Calculated properties

Q: What does HSE give for In_P in the vicinity of the Al2O3/InP(001) (In-terminated) interface (7.8 Å into the InP from interface 2, the lower cation-terminated (001) face of InP against Al2O3, at a site bonded to 4 In) (remark: one site in one model; shallow levels aren't counted; includes a wider rearrangement of the stack; its depth differs with its charge)?
A: The charge state with minimum formation energy at the InP VBM is 4 e and the stable charge state for the Fermi level at the InP conduction band minimum is -1 e.